Simulation summary

1. a-HfO$_2$ (6.7 OH/nm²), bis(tert-butylimido)bis(dimethylamido)molybdenum adsorbed, 2.39 nm² periodic slab model: r2SCAN+rVV10 (remark: one patch of a glass that a learned potential made) d(N_ads–Hf_surf), shortest 2.47 Å, d(Mo_ads–O_surf), shortest 2.32 Å, Δd$_{max}$(Mo–N)/d$_0$ upon adsorption 8 %, net Bader charge on the adsorbed molecule 0.07 e
2. α-cristobalite SiO2(101) with 4.9 single silanols per nm², reaction Ru(tmm)(CO)3 → Ru(tmm)(CO)2* + CO (Ru(tmm)(CO)3 = tricarbonyl(trimethylenemethane)ruthenium) at a full inhibitor layer of (dimethylamino)trimethylsilane (bound by SiMe3(NMe2) + H* → SiC3H9* + C2H7N; 2.5 per nm²), less one molecule per cell,, 1.63 nm² cell: r2SCAN+rVV10 (remark: not checked against measurements) transition-state energy referenced to the reactants at infinite separation 1.15 eV, surface reaction barrier starting from the adsorbed state 1.91 eV, transition-state destabilization by the inhibitor (positive if raised), inhibited minus uninhibited surface at their respective best sites 0.04 eV, reaction energy from the separated reactants to the adsorbed products 0.73 eV, ΔE$_r$ for non-interacting reactants going to non-interacting products 1.01 eV